{"formula": "Mg6AuPd", "sg": "P4/mmm", "xc": "PBEsol", "formation energy [eV per atom]": -0.34}
{"formula": "Cu5Ni2Pt", "sg": "Pm", "case": "under 6 GPa", "xc": "PBE", "calculated band-gap energy [eV]": 0.00}
{"formula": "K3P", "sg": "P63/mmc", "xc": "PET-OMAD-S (machine-learned potential)", "average volume per atom [Å^3/atom]": 34.1}
{"formula": "ScNb2VB4", "sg": "Pm", "xc": "r2SCAN+rVV10", "calculated band-gap energy [eV]": 0.00}